DFT results

reaction Mo((CH3)3CN)N* → MoN* + (CH3)3CN* on Mo/N-terminated β-Mo2N(001) by harmonic transition-state theory on optB88-vdW//rev-vdW-DF2 (remark: the same calculation in rev-vdW-DF2 missed its lab check on barriers) -> log10 of the reverse rate coefficient in s⁻¹ per surface site at 300 °C, for unit coverages of the reacting species 8.2
SiHCH₃* → CH₃* + SiH* on Ru(0001) by harmonic transition-state theory on rev-vdW-DF2 (remark: this method missed its lab check on barriers; the barrier may be far too high, as the path may not begin at the reactant's lowest pose) -> log10 of the reverse rate coefficient in s⁻¹ per surface site at 300 °C, for unit coverages of the reacting species 6.4
reaction Rh(C2H4)2(acac)* → Rh(CH3C(O)CHC(CH2)O)(C2H4)2* + H* on Rh(111), acac: acetylacetonate by harmonic transition-state theory on RPBE//rev-vdW-DF2 (remark: it probably has a faster way to split) -> log10 of the reverse rate coefficient in s⁻¹ per surface site at 300 °C, for unit coverages of the reacting species 5.5, log10 of the probability of reaction per surface impingement from the gas at 300 °C -15.0
SiCl₂(ads) → SiCl(ads) + Cl(ads) on Si-terminated tetragonal MoSi₂(112) by harmonic transition-state theory on rev-vdW-DF2 (remark: this method missed its lab check on barriers; the surface itself rearranges) -> log10 of the reverse rate coefficient in s⁻¹ per surface site at 300 °C, for unit coverages of the reacting species 7.3
SiClI₂* → SiI₂* + Cl* on Ni/Si-terminated NiSi(111) by harmonic transition-state theory on rev-vdW-DF2 (remark: this method missed its lab check on barriers; the surface itself rearranges; a bond is so stretched that an adsorbate may be little more than its pieces) -> log10 of the reverse rate coefficient in s⁻¹ per surface site at 300 °C, for unit coverages of the reacting species 4.4
dissociation of adsorbed SiClI₃ into SiI₃* and Cl* on Si-terminated CoSi₂(111) by harmonic transition-state theory on RPBE//rev-vdW-DF2 -> log10 of the reverse rate coefficient in s⁻¹ per surface site at 300 °C, for unit coverages of the reacting species -1.0, log10 of the probability of reaction per surface impingement from the gas at 300 °C -16.1
dissociation of adsorbed CH₃NH into CH₂NH* and H* on Si-terminated TaSi₂(10-12) by harmonic transition-state theory on RPBE//rev-vdW-DF2 (remark: the surface itself rearranges) -> log10 of the reverse rate coefficient in s⁻¹ per surface site at 300 °C, for unit coverages of the reacting species 4.1
reaction Ti(CH3C(CH3)O)* → Ti* + CH3C(CH3)O* on Si-terminated C49-TiSi2(021) (axes a < c < b) by harmonic transition-state theory on rev-vdW-DF2 (remark: this method missed its lab check on barriers; the surface itself rearranges; the saddle has no imaginary mode on a rigid slab) -> log10 of the reverse rate coefficient in s⁻¹ per surface site at 300 °C, for unit coverages of the reacting species 7.4
the reaction SiI2CH2CHCH2* → CH2CHCH2* + SiI2* on Ni-terminated δ-Ni2Si(100) (axes b < a < c) by harmonic transition-state theory on RPBE//rev-vdW-DF2 (remark: a bond is so stretched that an adsorbate may be little more than its pieces) -> log10 of the reverse rate coefficient in s⁻¹ per surface site at 300 °C, for unit coverages of the reacting species 6.5
elementary step TiCl₄* → TiCl₃* + Cl* on the Al-terminated (110) surface of γ-TiAl by harmonic transition-state theory on r2SCAN+rVV10//rev-vdW-DF2 (remark: the same calculation in rev-vdW-DF2 missed its lab check on barriers; the energy of spin polarization is rev-vdW-DF2's; the slab's lower magnetic state isn't used) -> log10 of the reverse rate coefficient in s⁻¹ per surface site at 300 °C, for unit coverages of the reacting species 11.5
the reaction Al(C2H5)3I* + Cu* → Al(C2H5)2I* + Cu(C2H5)* on Al-terminated θ-CuAl2(001) by harmonic transition-state theory on optB88-vdW//rev-vdW-DF2 (remark: the same calculation in rev-vdW-DF2 missed its lab check on barriers; the saddle is only one stage's, and another may be higher; DFT didn't follow the whole path; further bonds break past the saddle) -> log10 of the reverse rate coefficient in s⁻¹ per surface site at 300 °C, for unit coverages of the reacting species 3.0
SiHBr₃* → SiBr₃* + H* on Mo(321) by harmonic transition-state theory on r2SCAN+rVV10//rev-vdW-DF2 (remark: the same calculation in rev-vdW-DF2 missed its lab check on barriers; it probably has a faster way to split; only an estimate, as no saddle converged; a reactant or product has no intact minimum) -> log10 of the reverse rate coefficient in s⁻¹ per surface site at 300 °C, for unit coverages of the reacting species -3.2
reaction Al(CH3CH(CH2)CH3)2(CH2CHCH2)* → Al(CH3CH(CH2)CH3)(CH2CHCH2)* + CH3CH(CH2)CH3* on Al/Co-terminated CoAl(110) by harmonic transition-state theory on r2SCAN+rVV10//rev-vdW-DF2 (remark: the same calculation in rev-vdW-DF2 missed its lab check on barriers; the slab's lower magnetic state isn't used) -> log10 of the reverse rate coefficient in s⁻¹ per surface site at 300 °C, for unit coverages of the reacting species 5.3, log10 of the probability of reaction per surface impingement from the gas at 300 °C 0.0
reaction WF₆* + Si* → WF₅* + SiF* on Si-terminated tetragonal WSi₂(112) by harmonic transition-state theory on RPBE//rev-vdW-DF2 (remark: the surface itself rearranges; DFT didn't follow the whole path) -> log10 of the reverse rate coefficient in s⁻¹ per surface site at 300 °C, for unit coverages of the reacting species 1.2
CH₂C(a) → CH₂(a) + C(a) on PtSi(011) (Si termination, b < a < c) by harmonic transition-state theory on r2SCAN+rVV10//rev-vdW-DF2 (remark: the same calculation in rev-vdW-DF2 missed its lab check on barriers) -> log10 of the reverse rate coefficient in s⁻¹ per surface site at 300 °C, for unit coverages of the reacting species 3.5
ligand detachment step on Al₃Ta(110) with Al termination (Ta(CH₃CH(CH₂)CH₃)Cl₄* → TaCl₄* + CH₃CH(CH₂)CH₃*) by harmonic transition-state theory on optB88-vdW//rev-vdW-DF2 (remark: the same calculation in rev-vdW-DF2 missed its lab check on barriers; the program warned about an electronic state) -> log10 of the reverse rate coefficient in s⁻¹ per surface site at 300 °C, for unit coverages of the reacting species -1.0
reaction Ti(N(CH3)2)3(Cp)* → Ti(CH3NCH2)(N(CH3)2)2(Cp)* + H* on Al-terminated Al3Ti(110) by harmonic transition-state theory on r2SCAN+rVV10//rev-vdW-DF2 (remark: the same calculation in rev-vdW-DF2 missed its lab check on barriers; may include the slab's own magnetism) -> log10 of the reverse rate coefficient in s⁻¹ per surface site at 300 °C, for unit coverages of the reacting species 5.2
HCN* → CH* + N* on Co/Si-terminated CoSi(100) by harmonic transition-state theory on r2SCAN+rVV10//rev-vdW-DF2 (remark: the same calculation in rev-vdW-DF2 missed its lab check on barriers; the energy of spin polarization is rev-vdW-DF2's; the slab's lower magnetic state isn't used) -> log10 of the reverse rate coefficient in s⁻¹ per surface site at 300 °C, for unit coverages of the reacting species 1.1
Zn(C₂H₅)₂* → Zn(C₂H₅)* + C₂H₅* on Co(0001) by harmonic transition-state theory on optB88-vdW//rev-vdW-DF2 (remark: the same calculation in rev-vdW-DF2 missed its lab check on barriers; it probably has a faster way to split; no saddle, as the path falls straight to the products; a reactant or product has no intact minimum) -> log10 of the reverse rate coefficient in s⁻¹ per surface site at 300 °C, for unit coverages of the reacting species 6.8
reaction Al(C2H5)2(acac)* → Al(C2H5)(acac)* + C2H5* on Al/Ir-terminated IrAl(110), acac: acetylacetonate by harmonic transition-state theory on rev-vdW-DF2 (remark: this method missed its lab check on barriers) -> log10 of the reverse rate coefficient in s⁻¹ per surface site at 300 °C, for unit coverages of the reacting species 2.6, log10 of the probability of reaction per surface impingement from the gas at 300 °C 0.0
dissociation of adsorbed Si₂H₆ into SiH₃SiH₂* and H* on Si-terminated NiSi₂(111) by harmonic transition-state theory on RPBE//rev-vdW-DF2 -> log10 of the reverse rate coefficient in s⁻¹ per surface site at 300 °C, for unit coverages of the reacting species 1.4, log10 of the probability of reaction per surface impingement from the gas at 300 °C -10.4
the reaction Al(CH3)2* + WOF4* → Al(CH3)2F* + WOF3* on W(110) by harmonic transition-state theory on r2SCAN+rVV10//rev-vdW-DF2 (remark: the same calculation in rev-vdW-DF2 missed its lab check on barriers; a bond is so stretched that an adsorbate may be little more than its pieces; only an estimate, as no saddle converged) -> log10 of the reverse rate coefficient in s⁻¹ per surface site at 300 °C, for unit coverages of the reacting species 0.7
the reaction RuO4* → RuO3* + O* on Al-terminated RuAl(100) precovered with 16.7 O per nm², 1.07 nm² cell by harmonic transition-state theory on optB88-vdW//rev-vdW-DF2 (remark: the same calculation in rev-vdW-DF2 missed its lab check on clean surfaces' barriers; the surface itself rearranges; the layer rearranges into a lower form than its reference; an adsorbed state may be short-lived; the layer has a lower arrangement that the search missed; may be too fast, as any rise to the separated fragments isn't counted; a reactant or product has no intact minimum) -> log10 of the reverse rate coefficient in s⁻¹ per surface site at 300 °C, for unit coverages of the reacting species -7.6
dissociation of adsorbed SiH₃OC(CF₃)(CHC(CF₃)(O)) into adsorbed SiH₂OC(CF₃)(CHC(CF₃)(O)) and an adsorbed H atom on the (211) surface of Ir by harmonic transition-state theory on optB88-vdW//rev-vdW-DF2 (remark: the same calculation in rev-vdW-DF2 missed its lab check on barriers; a pose with a barely broken bond is lower; it probably has a faster way to split; the saddle is mainly another motion than the bond's breaking) -> log10 of the reverse rate coefficient in s⁻¹ per surface site at 300 °C, for unit coverages of the reacting species -2.1
the reaction CH* → C* + H* on Si-terminated TiSi(210) (axes b < c < a) by harmonic transition-state theory on r2SCAN+rVV10//rev-vdW-DF2 (remark: the same calculation in rev-vdW-DF2 missed its lab check on barriers; the surface itself rearranges) -> log10 of the reverse rate coefficient in s⁻¹ per surface site at 300 °C, for unit coverages of the reacting species 7.5
breakdown of AlH(CH₃)F already adsorbed on Al/Rh-terminated RhAl(110) into AlHF* and CH₃* by harmonic transition-state theory on optB88-vdW//rev-vdW-DF2 (remark: the same calculation in rev-vdW-DF2 missed its lab check on barriers; a bond is so stretched that an adsorbate may be little more than its pieces) -> log10 of the reverse rate coefficient in s⁻¹ per surface site at 300 °C, for unit coverages of the reacting species 9.5
surface reaction CH₃CH(CH₃)O(ads) + NH₃(ads) → CH₃CH(CH₃)OH(ads) + NH₂(ads) on N/Ti-terminated TiN(100) by harmonic transition-state theory on RPBE//rev-vdW-DF2 (remark: the saddle has no imaginary mode on a rigid slab; a lower minimum than the products' lies just after the saddle) -> log10 of the reverse rate coefficient in s⁻¹ per surface site at 300 °C, for unit coverages of the reacting species 13.0